{"compound": "H_O in a-InGaZnO₄ (cooling rate 270 K/ps)", "system": "Fermi level at the conduction band minimum, against ½O2 and ½H2", "method": "r²SCAN", "remark": "a learned potential made the glass; not checked against measurements; some of its traps are shallow in r2SCAN, and may ionise in a larger cell; at some sites another trap is over 1 eV lower", "standard deviation of the site-dependent formation energy for the charge state q = -1 [eV]": 0.52}
{"compound": "amorphous In-Ga-Zn oxide (In:Ga:Zn = 1:2:1)", "system": "O atom (bonded to 1 In and 2 Ga; 3.45 Å from the defect) at an O vacancy holding one H (charge +1; as H on metal; the missing O was bonded to 1 In, 1 Ga and 1 Zn; nearest metals Zn at 2.0 Å, Ga at 2.0 Å, In at 2.9 Å, Ga at 3.1 Å and Ga at 3.2 Å)", "method": "LAK on r²SCAN geometries", "remark": "such values missed their lab check; a learned potential made the glass", "electric quadrupole coupling constant C_Q of the O-17 nucleus [MHz]": 4.76}
{"compound": "monoclinic ZrO₂", "system": "C_{O}–Ga_{Zr} complex, charge 0, spin 1/2, on the O site with 3 Zr at a mean 2.09 Å, about C1 symmetry, nucleus: Zr with 7 O at 2.04 to 2.35 Å, 3.32 Å from the atom with the most spin", "method": "DD-PBE0 on HSE06 geometries", "remark": "this charge is never the stable one; the isotropic part lacks core polarization", "⁹¹Zr anisotropic hyperfine coupling constant b (A∥ = a + 2b) [MHz]": -1.61}
{"compound": "gaseous SnF4(PMe3)", "system": "name: tetrafluoro(trimethylphosphine)tin", "method": "G0W0@ωB97X-D3(BJ)//ωB97X-D3(BJ)", "E_B of occupied level 1 (numbered from the HOMO, degenerate levels grouped) [eV]": 11.0}
{"compound": "gas-phase ligand exchange between RuF₅ and SiCl₄ to form RuClF₄ and SiCl₃F", "method": "transition-state theory with Eckart tunneling on PBE0-D3(BJ)//ωB97X-D3(BJ)", "remark": "not checked against measurements; overstated, as the saddle lies below the reactants", "log10 of the high-pressure-limit rate constant (cm³ molecule⁻¹ s⁻¹) at 100 °C": -11.5, "log10 of the high-pressure-limit rate constant (cm³ molecule⁻¹ s⁻¹) at 200 °C": -12.2, "log10 of the high-pressure-limit rate constant (cm³ molecule⁻¹ s⁻¹) at 300 °C": -12.7, "log10 of the high-pressure-limit rate constant (cm³ molecule⁻¹ s⁻¹) at 400 °C": -13.0}
{"compound": "Ti substituting for Si at the (211) twin boundary in C11b MoSi2", "system": "one solute atom per 0.85 nm²", "method": "PBEsol", "remark": "not checked against measurements", "Δ(2γ_int) per solute atom in the Rice-Wang model, solute in the as-cleaved position (negative = embrittling) [eV]": 1.27}
{"compound": "rutile TiO₂/GeO₂ (101) superlattice", "system": "3 and 1 cation planes in turn, stress-free, space group P21/c, the ideal rutile cell's axes, single domain at 0 K and fixed strain", "method": "r²SCAN+rVV10 with PBEsol's Born charges and ε∞", "remark": "this method missed its lab check; undoped rutile TiO2 comes out much too soft", "Tr(ε_static)/3": 82.8, "out-of-plane static relative permittivity": 52.2, "ε_a(0)": 91.7, "static relative permittivity along the b axis": 84.2, "static k value in the c direction": 72.5}
{"compound": "amorphous Ga-Zn-O with Ga:Zn = 1:5", "system": "O atom (bonded to 4 Zn; 3.34 Å from the defect) at an O vacancy holding one H (charge -1; as H on metal; the missing O was bonded to 1 Ga and 3 Zn; nearest metals Ga at 1.6 Å, Zn at 1.7 Å, Zn at 2.1 Å, Zn at 2.2 Å and Zn at 3.0 Å)", "method": "r²SCAN", "remark": "such values missed their lab check; a learned potential made the glass; it may ionize in a larger cell; metals trap two of the electrons, and in HSE06 such forms are almost never as stable as charge +1", "electric quadrupole coupling constant C_Q of the O-17 nucleus [MHz]": -1.24, "η (EFG)": 0.55}
{"compound": "uncovered (110) face of molybdenum", "system": "band of the bend of SiH bonded to three Mo (the higher in wavenumber of 2 such; one mode per cell) at the reacting site after the step SiH3(NiPr2) → SiH3* + NiPr2*, 1.1 nm² cell", "method": "PBEsol", "remark": "such values missed their lab check in r2SCAN+rVV10; the product may have lower forms", "ω_harm [cm-1]": 630}
{"compound": "amorphous In-Zn-O with In:Zn = 5:1", "system": "O atom (bonded to 2 In and 1 Zn; 3.70 Å from the defect) at interstitial H (charge -1; as a hydroxyl; nearest metals Zn at 2.5 Å, In at 2.6 Å, In at 2.9 Å, In at 2.9 Å and In at 3.0 Å)", "method": "LAK on r²SCAN geometries", "remark": "such values missed their lab check; a learned potential made the glass; it may ionize in a larger cell; metals trap two of the electrons, and in HSE06 such forms are almost never as stable as charge +1", "electric quadrupole coupling constant C_Q of the O-17 nucleus [MHz]": -3.88}
{"compound": "one Ca atom on suspended single-layer 1H-MoSe₂ with two vertically aligned Se vacancies, one per face", "method": "HSE06+rVV10 on r²SCAN+rVV10 geometries", "remark": "the same calculation in r2SCAN+rVV10 missed its lab check", "adsorption energy at the most stable site, relative to the isolated atom (positive = bound) [eV]": 3.52, "saddle-point energy for passing through, measured from the free-atom limit [eV]": -0.54, "most favorable site energy, adatom on the perfect sheet as reference [eV]": -2.30, "relative energy of the pass-through transition state (zero: adatom on pristine sheet) [eV]": 0.68}
{"compound": "Au", "space_group": "Fm3̄m", "system": "point defect Ag_{Au}", "method": "RPBE on r²SCAN geometries", "remark": "not checked against measurements", "dissolution energy of Ag, referenced to bulk Ag [eV]": -0.17}
{"compound": "an O vacancy near the interface of HfO2 on Si(001)", "system": "1.1 Å into the amorphous HfO2 from interface 1, the upper (001) face of Si against HfO2, total charge 0, reaction: the O vacancy + H2 → 2 H on its cations", "method": "r²SCAN + harmonic transition-state theory", "remark": "one path at one site in one model; the bonds that change differ from those named; more than one step, with one saddle converged; only H's modes are counted; no tunnelling; not checked against measurements", "reverse H/D kinetic isotope effect at 125 °C": 1.9, "reverse H/D kinetic isotope effect at 400 °C": 1.6}
{"compound": "gas-phase ligand exchange between SnCl₄ and GeH₄ to form SnHCl₃ and GeH₃Cl", "method": "ωB97M-V//ωB97X-D3(BJ)", "remark": "not checked against measurements", "298 K reaction enthalpy [kJ/mol]": 2.0, "ΔG_rxn (100 °C, 1 bar) [kJ/mol]": -8.2, "ΔG_rxn (200 °C, 1 bar) [kJ/mol]": -11.3, "ΔG_rxn (300 °C, 1 bar) [kJ/mol]": -14.5, "ΔG_rxn (400 °C, 1 bar) [kJ/mol]": -17.7}
{"compound": "Si₂Cl₆ adsorbate on the Si termination of CoSi₂(111) with an existing PF₃ adlayer (1.8 PF₃ nm⁻²)", "system": "1.12 nm² cell", "method": "rev-vdW-DF2", "chlorine–silicon bond length in the adsorbate [Å]": 2.05, "Si–Si bond length in the adsorbate [Å]": 2.35}
{"compound": "amorphous In-Ga-Zn-O (In:Ga:Zn = 1:4:1)", "system": "O atom (bonded to 2 Ga and 1 Zn; to 3 Ga without the defect; 2.52 Å from the defect) at interstitial H (charge -1; as a hydroxyl; nearest metals Ga at 2.4 Å, Ga at 2.4 Å, Ga at 2.5 Å, In at 2.6 Å and Ga at 2.8 Å)", "method": "r²SCAN", "remark": "such values missed their lab check; a learned potential made the glass; metals trap two of the electrons, and in HSE06 such forms are almost never as stable as charge +1; includes a lasting rearrangement of the glass", "electric quadrupole coupling constant C_Q of the O-17 nucleus [MHz]": 4.16, "η (EFG)": 0.89}